First-principles data

monoclinic C₇H₁₅NO₄ (P2₁, monoclinic)
functional: r²SCAN+rVV10 shifted to the HSE06 gap
RI (long-wavelength limit): 1.59
electronic dielectric constant: 2.53
refractive index at a wavelength of 589 nm: 1.60
long-wavelength refractive-index anisotropy: 0.044
birefringence at 589 nm: 0.047
Abbe value: 73

rhombohedral Al6 Ca1 H12 O28 S4 (R3̄m, rhombohedral)
functional: r²SCAN+rVV10 shifted to the HSE06 gap
RI (long-wavelength limit): 1.60
electronic dielectric constant: 2.55
refractive index at a wavelength of 589 nm: 1.61
long-wavelength refractive-index anisotropy: 0.007
birefringence at 589 nm: 0.008
Abbe value: 94

KNiPaO4 (Imma)
functional: r²SCAN+U shifted to the HSE06 gap
RI (long-wavelength limit): 1.92
electronic dielectric constant: 3.67
refractive index at a wavelength of 589 nm: 1.96
long-wavelength refractive-index anisotropy: 0.111
birefringence at 589 nm: 0.119
Abbe value: 34

LiAg2CuBr4 (Pmn21)
functional: r²SCAN+rVV10 shifted to the HSE06 gap
RI (long-wavelength limit): 1.92
electronic dielectric constant: 3.67
refractive index at a wavelength of 589 nm: 1.98
long-wavelength refractive-index anisotropy: 0.039
birefringence at 589 nm: 0.048
direct absorption edge (α = 1 μm⁻¹): 2.78 eV

monoclinic Eu2 O11 Te4 (C2/c, monoclinic)
functional: r²SCAN shifted to the HSE06 gap
RI (long-wavelength limit): 2.08
electronic dielectric constant: 4.31
refractive index at a wavelength of 589 nm: 2.21
long-wavelength refractive-index anisotropy: 0.166
birefringence at 589 nm: 0.168
direct absorption edge (α = 1 μm⁻¹): 2.62 eV

orthorhombic Cl3 H1 K4 (Cmmm, orthorhombic)
functional: r²SCAN+rVV10 shifted to the HSE06 gap
RI (long-wavelength limit): 1.55
electronic dielectric constant: 2.41
refractive index at a wavelength of 589 nm: 1.57
long-wavelength refractive-index anisotropy: 0.001
birefringence at 589 nm: 0.002
Abbe value: 36

trigonal F6 La1 Na1 Sr1 (P3, trigonal)
functional: r²SCAN shifted to the HSE06 gap
RI (long-wavelength limit): 1.50
electronic dielectric constant: 2.24
refractive index at a wavelength of 589 nm: 1.51
long-wavelength refractive-index anisotropy: 0.007
birefringence at 589 nm: 0.007
Abbe value: 100

tetragonal ordered Cs₁.₅Rb₀.₅Po (P4̄m2, tetragonal)
functional: r²SCAN shifted to the HSE06 gap with spin–orbit coupling
RI (long-wavelength limit): 2.02
electronic dielectric constant: 4.07
refractive index at a wavelength of 589 nm: 2.38
long-wavelength refractive-index anisotropy: 0.000
birefringence at 589 nm: 0.002
direct absorption edge (α = 1 μm⁻¹): 2.03 eV

KAg2Cd2F7 (Imm2)
functional: r²SCAN shifted to the HSE06 gap
RI (long-wavelength limit): 1.57
electronic dielectric constant: 2.46
refractive index at a wavelength of 589 nm: 1.59
long-wavelength refractive-index anisotropy: 0.034
birefringence at 589 nm: 0.043
Abbe value: 34

monoclinic Ag1 O5 V1 Zr1 (C2/c, monoclinic)
functional: r²SCAN shifted to the HSE06 gap
RI (long-wavelength limit): 2.09
electronic dielectric constant: 4.37
refractive index at a wavelength of 589 nm: 2.17
long-wavelength refractive-index anisotropy: 0.100
birefringence at 589 nm: 0.119
Abbe value: 19

orthorhombic Ca2 Ga1 Te5 Y1 (Cmc2₁, orthorhombic)
functional: r²SCAN+rVV10 shifted to the HSE06 gap
RI (long-wavelength limit): 2.91
electronic dielectric constant: 8.44
refractive index at a wavelength of 589 nm: 3.25
long-wavelength refractive-index anisotropy: 0.188
birefringence at 589 nm: 0.218
direct absorption edge (α = 1 μm⁻¹): 1.44 eV

triclinic Lu3 Nb1 O7 (P1̄, triclinic)
functional: r²SCAN shifted to the HSE06 gap
RI (long-wavelength limit): 2.07
electronic dielectric constant: 4.31
refractive index at a wavelength of 589 nm: 2.12
long-wavelength refractive-index anisotropy: 0.069
birefringence at 589 nm: 0.076
Abbe value: 33

MnTeO3 (Pnma)
functional: r²SCAN+U shifted to the HSE06 gap
RI (long-wavelength limit): 2.14
electronic dielectric constant: 4.59
refractive index at a wavelength of 589 nm: 2.21
long-wavelength refractive-index anisotropy: 0.122
birefringence at 589 nm: 0.132
Abbe value: 23

orthorhombic F4 Rb1 Tl1 (Pbcm, orthorhombic)
functional: r²SCAN shifted to the HSE06 gap
RI (long-wavelength limit): 1.54
electronic dielectric constant: 2.37
refractive index at a wavelength of 589 nm: 1.56
long-wavelength refractive-index anisotropy: 0.050
birefringence at 589 nm: 0.053
Abbe value: 43

monoclinic Br6 K2 Rb3 Tl1 (C2/m, monoclinic)
functional: r²SCAN+rVV10 shifted to the HSE06 gap
RI (long-wavelength limit): 1.70
electronic dielectric constant: 2.90
refractive index at a wavelength of 589 nm: 1.74
long-wavelength refractive-index anisotropy: 0.006
birefringence at 589 nm: 0.006
Abbe value: 28

h-TmFeO₃
functional: r²SCAN+U shifted to the HSE06 gap
RI (long-wavelength limit): 2.07
electronic dielectric constant: 4.27
refractive index at a wavelength of 589 nm: 2.15
long-wavelength refractive-index anisotropy: 0.082
birefringence at 589 nm: 0.090
Abbe value: 15

orthorhombic K2 O4 Ta1 Tl1 (Fmm2, orthorhombic)
functional: r²SCAN shifted to the HSE06 gap
RI (long-wavelength limit): 1.81
electronic dielectric constant: 3.26
refractive index at a wavelength of 589 nm: 1.85
long-wavelength refractive-index anisotropy: 0.078
birefringence at 589 nm: 0.092
Abbe value: 24

rhombohedral Cs1 Ir1 Li6 O6 (R3̄m, rhombohedral)
functional: r²SCAN shifted to the HSE06 gap
RI (long-wavelength limit): 2.14
electronic dielectric constant: 4.59
refractive index at a wavelength of 589 nm: 1.96
long-wavelength refractive-index anisotropy: 0.210
birefringence at 589 nm: 0.790
direct absorption edge (α = 1 μm⁻¹): 1.67 eV

triclinic B7 Cs1 Li4 Na2 O14 (P1̄, triclinic)
functional: r²SCAN shifted to the HSE06 gap
RI (long-wavelength limit): 1.55
electronic dielectric constant: 2.42
refractive index at a wavelength of 589 nm: 1.57
long-wavelength refractive-index anisotropy: 0.021
birefringence at 589 nm: 0.022
Abbe value: 77

monoclinic I4 Pu1 Rb1 (C2/m, monoclinic)
functional: r²SCAN+rVV10 shifted to the HSE06 gap
RI (long-wavelength limit): 1.86
electronic dielectric constant: 3.46
refractive index at a wavelength of 589 nm: 1.91
long-wavelength refractive-index anisotropy: 0.064
birefringence at 589 nm: 0.073
direct absorption edge (α = 1 μm⁻¹): 3.16 eV

monoclinic Br4 Pb1 Sn1 (C2/m, monoclinic)
functional: r²SCAN shifted to the HSE06 gap with spin–orbit coupling
RI (long-wavelength limit): 2.29
electronic dielectric constant: 5.26
refractive index at a wavelength of 589 nm: 2.46
long-wavelength refractive-index anisotropy: 0.093
birefringence at 589 nm: 0.114
direct absorption edge (α = 1 μm⁻¹): 2.78 eV

rock-salt TlI
functional: r²SCAN shifted to the HSE06 gap with spin–orbit coupling
RI (long-wavelength limit): 2.48
electronic dielectric constant: 6.16
refractive index at a wavelength of 589 nm: 2.82
direct absorption edge (α = 1 μm⁻¹): 2.23 eV
theoretical absorption threshold measured from the band-gap energy: 0.02 eV
direct absorption edge (α = 10 μm⁻¹): 2.92 eV
lab value: TlI (Cmcm): refractive index = 2.78 (at 589 nm, 298 K), electronic permittivity = 7.7 (square of refractive index, labelled sodium D line)

tetragonal Se2 Sr1 (I4/mcm, tetragonal)
functional: r²SCAN+rVV10 shifted to the HSE06 gap
RI (long-wavelength limit): 2.47
electronic dielectric constant: 6.12
refractive index at a wavelength of 589 nm: 2.68
long-wavelength refractive-index anisotropy: 0.431
birefringence at 589 nm: 0.566
direct absorption edge (α = 1 μm⁻¹): 2.54 eV

monoclinic Ac2 Ce1 Na3 Se6 (C2/m, monoclinic)
functional: r²SCAN+rVV10 shifted to the HSE06 gap
RI (long-wavelength limit): 2.11
electronic dielectric constant: 4.44
refractive index at a wavelength of 589 nm: 2.17
long-wavelength refractive-index anisotropy: 0.087
birefringence at 589 nm: 0.098
Abbe value: 25

Cs2Np3O8(SeO3)2 (P-1)
functional: r²SCAN shifted to the HSE06 gap
RI (long-wavelength limit): 1.79
electronic dielectric constant: 3.22
refractive index at a wavelength of 589 nm: 1.83
long-wavelength refractive-index anisotropy: 0.090
birefringence at 589 nm: 0.095
Abbe value: 28

trigonal Ag1 F6 Ga1 Sr1 (P3̄1c, trigonal)
functional: r²SCAN shifted to the HSE06 gap
RI (long-wavelength limit): 1.50
electronic dielectric constant: 2.26
refractive index at a wavelength of 589 nm: 1.51
long-wavelength refractive-index anisotropy: 0.020
birefringence at 589 nm: 0.021
Abbe value: 74

TlCaLaCl6 (P-31c)
functional: r²SCAN+rVV10 shifted to the HSE06 gap
RI (long-wavelength limit): 1.72
electronic dielectric constant: 2.96
refractive index at a wavelength of 589 nm: 1.75
long-wavelength refractive-index anisotropy: 0.026
birefringence at 589 nm: 0.027
Abbe value: 37

triclinic C₈H₂₂I₆N₂ (P1̄, triclinic)
functional: r²SCAN+rVV10 shifted to the HSE06 gap
RI (long-wavelength limit): 2.21
electronic dielectric constant: 4.91
refractive index at a wavelength of 589 nm: 2.79
long-wavelength refractive-index anisotropy: 1.219
birefringence at 589 nm: 2.355
direct absorption edge (α = 1 μm⁻¹): 2.29 eV

monoclinic Ba2 N4 Re1 Tl1 (P2₁/m, monoclinic)
functional: r²SCAN shifted to the HSE06 gap
RI (long-wavelength limit): 2.52
electronic dielectric constant: 6.37
refractive index at a wavelength of 589 nm: 2.72
long-wavelength refractive-index anisotropy: 0.054
birefringence at 589 nm: 0.076
Abbe value: 8.9

MgSn2O2(PO4)2 (Fdd2)
functional: r²SCAN shifted to the HSE06 gap
RI (long-wavelength limit): 1.70
electronic dielectric constant: 2.89
refractive index at a wavelength of 589 nm: 1.72
long-wavelength refractive-index anisotropy: 0.021
birefringence at 589 nm: 0.022
Abbe value: 53

Mn2GeSe4 (I-42m)
functional: r²SCAN+rVV10 shifted to the HSE06 gap
RI (long-wavelength limit): 2.54
electronic dielectric constant: 6.45
refractive index at a wavelength of 589 nm: 2.78
long-wavelength refractive-index anisotropy: 0.033
birefringence at 589 nm: 0.014
direct absorption edge (α = 1 μm⁻¹): 2.77 eV

monoclinic As2 Hf1 O8 Ra1 (C2/m, monoclinic)
functional: r²SCAN shifted to the HSE06 gap
RI (long-wavelength limit): 1.72
electronic dielectric constant: 2.96
refractive index at a wavelength of 589 nm: 1.74
long-wavelength refractive-index anisotropy: 0.039
birefringence at 589 nm: 0.040
Abbe value: 53